Calculated properties

crystal, symmetry, case, method, avg. screening shift (N 1s) [eV]
Al2 Mg1 N4 Si1, No. 31, element: N, r²SCAN, 1.64